scandium tantalate [P-4m2] / DFT-LDA / formation energy per atom -3.50 eV/atom
Al3AsBi2 [P3m1], on the lattice of Al3AsSb2 / r2SCAN meta-GGA / calculated direct gap Eg,dir 0.190 eV